First-principles data

[HSE06] HfO2 in Pca21, vacancy of Hf next to a vacancy of O, charge -3, spin 1/2, on the O site with 3 Hf at a mean 2.10 Å, about C1 symmetry, nucleus: O with 4 Hf at 2.11 to 2.30 Å, 2.22 Å from the atom with the most spin (remark: the electron may be partly the host's own): spin-up minus spin-down p occupation in the atom's PAW sphere = 0.020 electrons
[harmonic transition-state theory on optB88-vdW//rev-vdW-DF2] reaction AlH3(N(CH3)3)* → AlH3* + N(CH3)3* on Ru(0001) precovered with 13.8 Al per nm², A = 1.02 nm² (remark: the same calculation in rev-vdW-DF2 missed its lab check on clean surfaces' barriers; the surface itself rearranges; no saddle, as the path falls straight to the products; may be too fast, as any rise to the separated fragments isn't counted): log10 of the reactive sticking probability at 300 °C = 0.0
[LAK on r²SCAN geometries] amorphous InGaZnO4 generated with a cooling rate of 270 K/ps, O atom (bonded to 1 In and 2 Ga; 3.30 Å from the defect) at an O vacancy holding two H (charge +2; as one H on metal and a hydroxyl; the missing O was bonded to 2 In and 2 Ga; nearest metals Ga at 1.8 Å, In at 2.0 Å, Ga at 2.4 Å, In at 2.6 Å and In at 3.7 Å) (remark: such values missed their lab check; a learned potential made the glass): ¹⁷O quadrupolar coupling constant C_Q = 5.39 MHz
[r²SCAN + transition-state theory] an O vacancy in amorphous Ga-Zn oxide (Ga:Zn = 2:1), 168-atom sample no. 6 (remark: a learned potential made the glass; not checked against measurements): log10 D_eff [cm²/s] (T = 100 °C, EF = CBM, trapping at q = 0) = -25.6, log10 D_eff [cm²/s] (T = 200 °C, EF = CBM, trapping at q = 0) = -20.1, log10 D_eff [cm²/s] (T = 300 °C, EF = CBM, trapping at q = 0) = -16.6, log10 D_eff [cm²/s] (T = 400 °C, EF = CBM, trapping at q = 0) = -14.1
[r²SCAN+rVV10//PBE0-D3(BJ)] gas-phase reaction AlH2(EtCp) → AlH2(CH3) + cyclo[C(CH2)CHCHCHCH] (remark: not checked against measurements): enthalpy of reaction at 298 K = 169.4 kJ/mol
[RPBE on r²SCAN geometries] Si(100)-(2×1), with one F on each dimer atom, one impact of a neutral 25 eV Ar atom, incident along the normal, aimed at a point 0.1 Å from the highest atom, which is F, on a line that passes 0.11 Å from F 1.5 Å above the top and 0.60 Å from Si at the top, slab at 0 K, at the moment of the greatest force on the projectile (remark: not checked against measurements; one trajectory, not a mean): potential energy U, with U = 0 for the slab at rest and the projectile infinitely far away = 11.90 eV
[optB86b-vdW] parallel-oriented MoSe2 bilayer during a lateral shift of its top layer from AbA BcB to AbA CaC stacking, compressive normal stress of 4 GPa across the layers, letters run bottom to top, capital letters denote anions (remark: not checked against measurements): a (constrained to the monolayer lattice constant aML) = 3.291 Å, electrostatic potential step change (top − bottom, in vacuum) = 191.9 mV, 2D switchable OOP polarization (half the absolute change in dipole moment per area) = 0.849 pC/m, 2D elastic stiffness c11 (single layer) = 116.4 N/m, 2D elastic stiffness c12 (single layer) = 25.3 N/m
[PBE0-D3(BJ)//ωB97X-D3(BJ)] gaseous RhS⁺, quintet, cation of: rhodium monosulfide (remark: the singlet is spin-contaminated, so the true gap may differ much): electronic energy of the singlet state with respect to the quintet state = 0.45 eV
[r²SCAN with a full core hole] a-In–Ga–Zn–O with cation ratio In:Ga:Zn = 10:1:1, O atom (neighbours In at 2.06 Å (which has 4 O), In at 2.20 Å (6 O), In at 2.20 Å (6 O), In at 2.42 Å (5 O); 2.83 Å from the defect) at an O vacancy (charge 0; the missing O was bonded to 2 In and 1 Ga; nearest metals Ga at 1.8 Å, In at 2.1 Å, In at 2.6 Å, In at 3.1 Å and In at 3.2 Å) (remark: such values missed their lab check; a learned potential made the glass; it may ionize in a larger cell): O K-edge NEXAFS onset shift referenced to the same atom without the defect = -0.57 eV, shift in the center of gravity of the O K-edge absorption relative to the same atom without the defect = 0.06 eV
[PBEsol ΔSCF on r²SCAN+rVV10 geometries] amorphous Si3N4 with 4.3 NH2 and 4.3 NH per nm², surface Si atom (bonded to 4 N, and to F of the adsorbate; 1.8 Å below the adsorbate-free surface's top heavy atom) beside reacted XeF2 (split into Xe (with no bond to the surface) and 2 × F (on Si)), coverage 0.86 per nm² (remark: its lab check passed, but had no case like this; one small patch, and a learned potential made the glass; the surface is metastable, as it has a lower form; other products may be lower): Si 2p3/2 binding energy (referenced to the vacuum level of the adsorbate-free surface, calibrated to one measured line) = 105.39 eV, EB(Si 2p3/2) − EB(substrate Si 2p3/2) = 0.28 eV
[r²SCAN+rVV10] amorphous SiC:H with a hydrogen content of 42 at.% (simulation cell Si40C44H60), reaction Si-Si + NH3 → Si-NH2 + H-Si of one molecule with one Si-Si bond, at one 2.33 Å bond picked as typical, with the attacked Si bonded to 1 H, 1 C and 2 Si, and the leaving Si to 3 C and 1 Si at angles of 99°, 103° and 114° to the bond, with the molecule beside it, before it reacts (remark: the glass is a bond-switching model; other bonds change too): Si–Si distance between the attacked center and the leaving atom = 2.37 Å, distance between the attacked Si and the N of the molecule = 4.24 Å, distance between the attacking molecule's nitrogen and the transferring hydrogen = 1.02 Å, distance of the transferred hydrogen atom from the leaving silicon atom = 5.71 Å
[HSE06] anatase TiO2 in I4_1/amd, no. 141, Cu dopant on a Ti site, charge 0, spin 3/2, about C2v symmetry, nucleus: Ti with 6 O at 1.88 to 1.98 Å, 3.75 Å from the atom with the most spin, mean of 2 alike (remark: hardly checked against measurements for such a metal; a lower, rearranged state exists): isotropic hyperfine parameter a for ⁴⁷Ti = -1.37 MHz, axial component of the ⁴⁷Ti hyperfine tensor, (A∥ − a_iso)/2 = -0.35 MHz
[RPBE//rev-vdW-DF2] reaction AlH3I* + TaI4* → TaHI4* + AlH2I* on the Al-terminated Al3Ta(110) surface: barrier height from the separately adsorbed reactants = 1.02 eV
[r²SCAN-D4/SMD//B3LYP-D4] reaction Si(OH)(CH3)3 + HF → SiF(CH3)3 + H2O in aqueous solution, 1 molar in pure water, molecules treated as undissociated, explicit solvent omitted (remark: checked against only a few measurements; the continuum hydrates HF too weakly): Gibbs free energy change for the reaction at 25 °C = -46.2 kJ/mol
[r2SCAN] MgO in Fm-3m, (311) surface, 16.4 Å slab, with a stepped cut in a cell of 5.14 × 5.93 Å at 107°, for the outermost Mg atom (remark: may depend on the slab's thickness): Bader effective charge Q = 1.63 e, closest Mg-O contact = 1.866 Å
[r²SCAN+rVV10 + spin-orbit coupling] in-layer Fe interstitial defect in free-standing ML 1T-SnS2 (remark: the same atoms are lower as another defect; such values missed their lab check): (0/+) level relative to the valence band maximum = 1.29 eV, (0/+) level's depth below the conduction band minimum = 0.67 eV, vacuum-aligned ε(+1/0) = -5.82 eV
[RPBE on rescaled r²SCAN geometries] NbP in I4_1md, no. 109, free-standing [110] NW (diameter 0.78 nm), 14 atoms/cell, cell formula Nb7P7: largest local magnetic moment on any atom = 0.44 Bohr magnetons, lowest site magnetic moment (largest moment taken as positive) = -0.02 Bohr magnetons, Σμ_i over all atoms in the 14-atom cell = 1.15 Bohr magnetons
[r2SCAN] defective WZ Al0.83Sc0.17N ([V_cation] = 2.08% of cation sites, [V_N] = 2.08% of N sites, mutually compensating), zero external stress, single Al39Sc8N47 SQS cell, lowest-lying free (unconstrained) switching path found, 48-f.u. cell (remark: not checked against measurements): polarization reversal barrier = 62.5 meV per formula unit
[r²SCAN+rVV10] polar Pca2₁ HfO2 containing Sr on 3.12% of cation sites together with compensating O-site vacancies on 1.56% of O sites, (001) epitaxial film, biaxial strain of +1%, alloy modelled by one Hf31SrO63 SQS, spatially uniform switching by oxygen transit through the metal planes, via Pbcm: mean anion displacement relative to the cations = 0.696 Å, path-averaged dynamical charge of the anion = -2.06 e
[rev-vdW-DF2 on r²SCAN+rVV10 geometries] one Ga atom on free-standing monolayer 1T-SnS2 with one S vacancy in the upper face (remark: not checked against measurements): through-sheet diffusion barrier from the deepest site = 1.97 eV
[r2SCAN] ZnO in P6_3mc, no. 186, intrinsic I1 fault on the (0001) plane, ε∥ = −2% (biaxial, in-plane, tension positive), repeat distance 51 Å (remark: not checked against measurements): theoretical narrowing of the energy gap Eg = 0.012 eV, VBM shift relative to the perfect crystal = 0.005 eV, ΔEc relative to the perfect crystal (positive = higher in energy) = -0.007 eV
[r2SCAN] Bi solute atom at the [001] symmetric tilt Σ5 (210) grain boundary in face-centred cubic Cu, Cu-site substitution at the loosest site, GB area per solute 0.86 nm² (remark: this method missed its lab check): segregation energy ΔE_seg from a bulk Cu substitutional site (negative if bound) = -1.33 eV
[r²SCAN-D4//ωB97X-D3(BJ)] the gas-phase dissociative ionization e⁻ + YMe2(OH) → YMe(OH) + CH3⁺ + 2 e⁻ (remark: not checked against measurements): thermochemical onset at 0 K = 12.67 eV
[r²SCAN-D4//PBE0-D3(BJ)] gas-phase reaction ZnH(OiPr) → ZnH + OiPr (remark: not checked against measurements): ΔH_diss(298 K) of the bond = 355.2 kJ/mol